reaction Ni(Me-amd)2* → Ni(Me-amd)* + Me-amd* on Al/Ni-terminated NiAl(110) precovered with 4.9 CN per nm², 1.64 nm² cell, Me-amd: N,N'-dimethylacetamidinate by rev-vdW-DF2 (remark: the saddle has no imaginary mode on a rigid slab; the barrier may be too low, as DFT didn't follow the whole path) => Ni-N distance in the transition state (breaking bond) 3.18 Å, net Bader charge on the adsorbate in the transition state -1.73 e